Calculated properties

According to r²SCAN+U, Ca2 Mn2 O5 (space group Pbam, No. 55) has a dNN(Mn–O) of 1.87 angstrom and a dNN(Ca–O) of 2.40 angstrom. According to r²SCAN+rVV10, As1 Sr1 (space group P-62m, No. 189) has a shortest As–As distance of 2.50 angstrom and a dNN(Sr–As) of 3.13 angstrom. According to r²SCAN+rVV10, P1 S4 Sr1 Tl1 (space group Pnma, No. 62) has a dNN(P–S) of 2.04 angstrom, a dNN(Sr–S) of 2.98 angstrom and a dNN(Tl–S) of 3.21 angstrom. According to r²SCAN+rVV10, Gd1 K1 S2 (space group R-3m, No. 166) has a dNN(Gd–S) of 2.79 angstrom and a dNN(K–S) of 3.18 angstrom. At the r2SCAN level, aluminum selenite (Al2(SeO3)3) (space group P6_3/m, No. 176) shows a dNN(Se–O) of 1.67 angstrom and a dNN(Al–O) of 1.83 angstrom. According to r2SCAN, CrB-type YGe has a shortest Ge–Ge distance of 2.69 angstrom and a dNN(Y–Ge) of 2.97 angstrom. At the r²SCAN+rVV10 level, SrCeAuTeSe2 (space group C2/m) shows a dNN(Au–Se) of 2.58 angstrom, a dNN(Au–Te) of 2.77 angstrom, a dNN(Ce–Se) of 3.00 angstrom and a dNN(Sr–Se) of 3.20 angstrom. According to r²SCAN+U, Sr3Cr2Ge3O12 (space group Ia-3d) has a dNN(Ge–O) of 1.77 angstrom, a dNN(Cr–O) of 2.02 angstrom and a dNN(Sr–O) of 2.47 angstrom. At the r²SCAN+U level, Co1 O4 Sn1 Zn1 (space group Imma, No. 74) shows a dNN(Zn–O) of 1.98 angstrom, a dNN(Sn–O) of 2.04 angstrom and a dNN(Co–O) of 2.09 angstrom. According to r2SCAN, Sc2AsS (space group R-3m) has a dNN(Sc–S) of 2.67 angstrom and a dNN(Sc–As) of 2.68 angstrom. According to r²SCAN+rVV10, wurtzite-stannite Ag2HgSnS4 has a dNN(Sn–S) of 2.41 angstrom, a dNN(Ag–S) of 2.51 angstrom and a dNN(Hg–S) of 2.53 angstrom. According to r²SCAN+rVV10, Bi1 Mo2 O10 (space group P2_1/m, No. 11) has a shortest O–O distance of 1.34 angstrom, a dNN(Mo–O) of 1.71 angstrom and a dNN(Bi–O) of 2.33 angstrom. At the r²SCAN+U level, Ca2 O6 V1 W1 (space group P2_1/c, No. 14) shows a dNN(W–O) of 1.93 angstrom, a dNN(V–O) of 2.07 angstrom and a dNN(Ca–O) of 2.33 angstrom. According to r²SCAN+rVV10, strontium hypophosphite (Sr(H2PO2)2) (space group C2/c, No. 15) has a dNN(H–P) of 1.41 angstrom, a dNN(P–O) of 1.51 angstrom and a dNN(Sr–O) of 2.60 angstrom. According to r²SCAN+rVV10, Ag1 Cu1 Ge1 Hg1 Se4 (space group I-4, No. 82) has a dNN(Cu–Se) of 2.38 angstrom, a dNN(Ge–Se) of 2.39 angstrom, a dNN(Ag–Se) of 2.61 angstrom and a dNN(Hg–Se) of 2.70 angstrom. According to r2SCAN, Cd4 O1 S3 (space group Pmn2_1, No. 31) has a dNN(Cd–O) of 2.21 angstrom and a dNN(Cd–S) of 2.52 angstrom. At the r2SCAN level, CaLaO2(O2) (space group Cm) shows a shortest O–O distance of 1.34 angstrom, a dNN(La–O) of 2.29 angstrom and a dNN(Ca–O) of 2.35 angstrom. At the r²SCAN+rVV10 level, Al1 As3 Ba3 (space group Cmce, No. 64) shows a dNN(Al–As) of 2.50 angstrom, a dNN(Ba–As) of 3.28 angstrom and a dNN(Ba–Al) of 3.32 angstrom. At the r²SCAN+U level, CrO(OH) (space group Pmn21) shows a dNN(O–H) of 1.03 angstrom and a dNN(Cr–O) of 1.96 angstrom. According to r2SCAN, In2 O6 Sr3 (space group I4/mmm, No. 139) has a dNN(In–O) of 2.07 angstrom and a dNN(Sr–O) of 2.36 angstrom. According to r2SCAN, rhombohedral PrZnPO has a dNN(Pr–O) of 2.40 angstrom and a dNN(Zn–P) of 2.41 angstrom. At the r²SCAN+rVV10 level, bismuth(III) selenide (Bi2Se3) (space group P-3m1, No. 164) shows a dNN(Bi–Se) of 2.85 angstrom. According to r²SCAN+rVV10, C2 F1 K1 O6 Pb2 (space group P6_3/mmc, No. 194) has a dNN(C–O) of 1.29 angstrom, a dNN(Pb–F) of 2.33 angstrom and a dNN(K–O) of 2.66 angstrom. At the r²SCAN+U level, Ba1 Cu4 O17 P4 V1 (space group P42_12, No. 90) shows a dNN(P–O) of 1.53 angstrom, a dNN(V–O) of 1.63 angstrom, a dNN(Cu–O) of 1.91 angstrom and a dNN(Ba–O) of 2.73 angstrom. At the r2SCAN level, ScSnNbO6 (space group P42nm) shows a dNN(Nb–O) of 1.96 angstrom, a dNN(Sn–O) of 2.06 angstrom and a dNN(Sc–O) of 2.10 angstrom. According to r²SCAN+rVV10, BaSe2 (space group C2/c) has a shortest Se–Se distance of 2.42 angstrom and a dNN(Ba–Se) of 3.26 angstrom. According to r²SCAN+rVV10, Hf1 Pb1 S3 (space group Pnma, No. 62) has a dNN(Hf–S) of 2.49 angstrom and a dNN(Pb–S) of 2.74 angstrom. According to r2SCAN, Cu1 Ho2 O14 S2 Te2 (space group P-1, No. 2) has a dNN(S–O) of 1.46 angstrom, a dNN(Te–O) of 1.88 angstrom, a dNN(Cu–O) of 1.94 angstrom and a dNN(Ho–O) of 2.25 angstrom. At the r²SCAN+rVV10 level, RbNaS (space group P4/nmm) shows a dNN(Na–S) of 2.80 angstrom and a dNN(Rb–S) of 3.33 angstrom. At the r2SCAN level, Cd1 Cu2 Ge1 S2 Se2 (space group Fmm2, No. 42) shows a dNN(Ge–S) of 2.27 angstrom, a dNN(Cu–S) of 2.29 angstrom, a dNN(Ge–Se) of 2.38 angstrom and a dNN(Cd–S) of 2.57 angstrom. At the r2SCAN level, phenacite (beryllium silicate) shows a dNN(Be–O) of 1.63 angstrom and a dNN(Si–O) of 1.63 angstrom. According to r2SCAN, scandium tantalate (ScTaO4) (space group P2_1/c, No. 14) has a dNN(Ta–O) of 1.95 angstrom and a dNN(Sc–O) of 2.09 angstrom.